We ran DFT-r2SCAN on Mg$_{2}$InC (magnesium indium carbide) (#156) and found that its cell volume per atom is 19 Å^3/atom.

We ran DFT-r2SCAN on the (010) surface of Sc4O (Cmce) and found that its WF is 3.5 eV.

When the Ti-Ga-Sn compound TiGa$_{2}$Sn$_{2}$ (#65) (non-spin-polarized) is calculated with DFT-r2SCAN, the cell volume per atom is 21 Å^3/atom.

We ran DFT-r2SCAN on Sr$_{3}$MgIrO$_{6}$ (strontium magnesium iridium oxide) (#167) and found that its cell volume per atom is 14 Å^3/atom.

We ran DFT-r2SCAN on LaMoN3 (C2/c) and found that its magnetic moment is 0.0 Bohr magnetons per atom.

When SnMoN2 (P21/m) is calculated with r²SCAN+rVV10, the magnetic moment is 0.0 Bohr magnetons per atom.

We ran DFT-r2SCAN on Sr$_{2}$CaH$_{6}$ (strontium calcium hydride) (#189) and found that its first-step weight loss due to H$_{2}$ release is 2.73 %.

When LiAl(SO$_{3}$)$_{2}$·10H$_{2}$O (#1) is calculated with DFT-HSE06, the calculated band gap is 6.3 eV.

When Be19B2C9 (P63mc) is calculated with r²SCAN, at 300 K with vibrations, the vibrationally corrected r²SCAN volume at room temperature is 6.91 Å^3/atom.

We ran r²SCAN+rVV10 on NaHg$_{4}$SbTe$_{3}$ (#120) and found that its cell volume per atom is 30 Å^3/atom.

When LiFeP$_{2}$O$_{7}$(20$\bar{1}$) surface (#5) is calculated with r²SCAN+U, the E$_{vac}$ − E$_{VBM}$ is 7.4 eV.

When ZnScNb$_{2}$N$_{5}$ (zinc scandium niobium nitride) (#62) is calculated with DFT-r2SCAN, the volumetric mass density is 5.62 g/cm3, the E$_{hull}$ (compound itself excluded from the hull) is 108 meV atom⁻¹ and the cohesive energy per atom is 5.79 eV atom⁻¹.